Compound, Symmetry, Case, Theory, Remark, Result
SnGe₆STe₆, "Cm, #8", "neutral Te monovacancy (site 5 of 6), 42-atom cell", HSE06, -, calculated gap between filled and empty levels 0.000 eV
SnAgMg, "F-43m, #216", "(110) face, 13.7 Å film", HSE06, -, density of states within about 0.2 eV of the Fermi level 0.436 states/eV per atom
PdLa₂Ge₂, "C2/m, #12", "neutral interstitial H atom, 30-atom cell, from the pure elements", PBEsol, -, defect formation energy -0.8 eV
RbLiSiF6, P312, "neutral F vacancy, 27-atom cell, from the pure elements", r²SCAN+D4, -, defect formation energy 6.7 eV
Hf₄SeS, "P-6m2, #187", "neutral S monovacancy, 24-atom cell", HSEsol, -, density of states within about 0.4 eV of the Fermi level 0.403 states/eV per atom
RhCaSiN, "P4/nmm, #129", "(100) face, 3.9 Å film", r²SCAN+D3(BJ), -, electron affinity 3.4 eV
ZnHf₅, "P4/mmm, #123", "neutral Hf monovacancy (site 2 of 3), 24-atom cell, Zn-rich", r²SCAN+D3(BJ)-ATM, doubtful: it includes the strain energy of another functional's geometry, defect formation energy 2.5 eV
Cu₂TiGe, "P4/mmm, #123", "neutral Cu monovacancy, 32-atom cell", r²SCAN+D3(BJ)-ATM, -, density of states within about 0.4 eV of the Fermi level 0.551 states/eV per atom
Sn₄PtIr, "P4/mmm, #123", "(101) face, 11.1 Å film", HSE06, -, calculated band gap 0.0 eV
AlPd₁₄Hf, "P4/mmm, #123", -, HSE12s, -, density of states within about 0.4 eV of the Fermi level 0.591 states/eV per atom
Au₃V, "P6₃/mmc, #194", "(0001) face, 9.2 Å film", MS-PBEl, not the ground state; doubtful: it includes the strain energy of another functional's geometry, surface energy 0.9 J/m2
YGe2NbO8, I-4m2, "Sb substituting for Ge (site 1 of 2), 1 in 6", PBEsol, -, calculated gap between filled and empty levels 0.000 eV